At the r²SCAN level, the (001) surface of SrNbO3 (space group Pnma) (ending in 2 O over O) shows a γ_surf of 1.44 J/m^2.
According to r²SCAN, PtFe4(101) surface (space group I4/m, No. 87) (Fe-terminated, with Fe and Pt beneath) has a γ_surf of 2.31 J/m^2.